Calculated properties

crystal; symmetry; case; theory; distance between the Ta-N neighbours that the load stretches most (at 20.6% tensile strain) [Å]; distance between the Ta-N neighbours that the load stretches most (at 20.9% tensile strain) [Å]; distance between the Ta-N neighbours that the load stretches most (at 21.2% tensile strain) [Å]; distance between the Ta-N neighbours that the load stretches most (at 22.5% tensile strain) [Å]
tantalum nitride; P-62m, No. 189; ε-phase structure, in tension along [2-1-10], other stresses relaxed; r²SCAN; 2.623; 2.702; 2.812; 4.172